Q: What does DFT (PBEsol) give for the (11-20) surface of ZnGeN2 in R3m (4.8 Å film)?
A: The ionization potential is 5.66 eV.

Q: What does PBE+D3(BJ) give for a 2D sheet of Br2CdCl2Mg in Cm (1 layer)?
A: The ionization potential is 7.27 eV.

As measured, bulk RbBr (rocksalt, Fm-3m) has a band gap of 7.4 eV.
Task: estimate the PBE0@PBE result for the (110) surface of CsCl-type RbBr in Pm-3m (14.4 Å film).
Answer: calculated lowest direct band-gap energy E_dir 5.612 eV

Q: What does DFT-LDA give for GeSc2Se2Te2 in R3m?
A: The DOS near EF (about ±0.4 eV) is 0.238 states/eV per atom.

Task: estimate the DFT (PBE) result for Ta4Nb4C5P3 in Cm.
Answer: DOS near EF (about ±0.4 eV) 0.656 states/eV per atom and enthalpy of mixing ΔH_mix from the Pmm2 end members TaNbP2 and TaNbC2 197.2 meV atom⁻¹

Q: What does PET-OMat-S (machine-learned potential) give for Li2AgP in P63/mmc?
A: The E_f is -0.51 eV atom⁻¹.

Q: What does DFT (PBE) give for AgLiS in F-43m?
A: The shear modulus (VRH average) is 19.13 GPa, the modulus of elasticity (Hill average) is 51.20 GPa, the elastic stiffness c11 is 77.93 GPa, the elastic stiffness c12 is 40.26 GPa, the elastic stiffness c44 is 19.33 GPa and the Poisson's ratio (Voigt–Reuss–Hill average) is 0.338.

Task: estimate the hybrid DFT (HSE06) result for In2MgS4 in Fd-3m.
Answer: calculated bandgap 2.74 eV

Q: What does HSE06@PBE give for a (11-20)-oriented surface of Al3AsP2 in P3m1 (9.8 Å film)?
A: The ionization potential is 6.01 eV.

Q: What does PET-MAD-S 1.6+D3(BJ) (machine-learned potential) give for a (11-20)-oriented surface of C2Na2Pd in P-3m1 (6.7 Å film)?
A: The specific surface energy is 0.64 J/m^2.

Q: What does DFT (PBEsol) give for a (11-20)-oriented surface of Al2Ni in P-3m1 (4.2 Å film)?
A: The average nearest-neighbour interatomic distance is 2.426 Å, the separation of the film's two opposite outermost atomic planes is 2.948 Å and the minimum interatomic distance is 2.377 Å.

Q: What does DFT (PBEsol) give for a (110)-oriented surface of InN3ScY in I4mm (4.7 Å film)?
A: The average nearest-neighbour interatomic distance is 2.205 Å, the separation of the film's two opposite outermost atomic planes is 2.430 Å and the minimum interatomic distance is 2.078 Å.

Task: estimate the PBE+D3(BJ) result for a neutral S-site vacancy (V_S) (site 5 of 5) in MoS5Se3W3 in Cm (24-atom cell, from the pure elements).
Answer: formation enthalpy 3.56 eV

Q: What does DFT-LDA give for the (11-20) surface of alpha-GeTe in R3m (12.7 Å film)?
A: The ionization potential is 4.88 eV.

Task: estimate the rev-vdW-DF2 result for a neutral S-site vacancy (V_S) (site 5 of 6) in MoS6Se2W3 in Cm (36-atom cell, from the pure elements) (remark: doubtful: it includes the strain energy of another functional's geometry).
Answer: formation enthalpy 3.19 eV

In experiments on HfO2 (phase not stated), the band gap is 5.6 eV (approximate, gate dielectric).
Q: What does DFT (PBEsol) give for HfO2 in Pca21?
A: The calculated bandgap is 4.33 eV.

Task: estimate the DFT (PBEsol) result for a (100)-oriented surface of AuIn2 in P4/nmm (8.9 Å film) (remark: doubtful: it includes the strain energy of another functional's geometry).
Answer: specific surface energy 0.73 J/m^2

Task: estimate the DFT (r2SCAN) result for AlOs2W in Fm-3m (remark: doubtful).
Answer: DOS near EF (about ±0.4 eV) 0.630 states/eV per atom

Task: estimate the SCAN result for a (001)-oriented surface of B-O5Ta2 in C2/c (8.0 Å film) (remark: doubtful: it includes the strain energy of another functional's geometry).
Answer: specific surface energy 1.69 J/m^2

Q: What does DFT (PBE) give for SrCaMoWO8 in I-4?
A: The enthalpy of mixing ΔH_mix from the I-4 end members SrCaW2O8 and SrCaMo2O8 is -0.386 meV atom⁻¹.

Q: What does DFT (PBE) give for Se substituting for P (Se_P) (site 2 of 2) in Al2AsP in P3m1 (1 in 8)?
A: The calculated widest band gap in the vicinity of the Fermi level is 1.271 eV and the calculated highest occupied to lowest unoccupied eigenvalue gap is 0.000 eV.

Task: estimate the DFT (PBEsol) result for C40 NbSi2.
Answer: DOS near EF (about ±0.2 eV) 0.390 states/eV per atom

Task: estimate the DFT (PBEsol) result for neutral interstitial O (O_i) in HNNi2 in P-4m2 (32-atom cell).
Answer: largest displacement of a host atom 0.265 Å

Q: What does SCAN give for Ge substituting for Sb in Au5Sb in R32 (1 in 4) (remark: doubtful: it includes the strain energy of another functional's geometry)?
A: The substitution energy E_sub is -0.05 eV.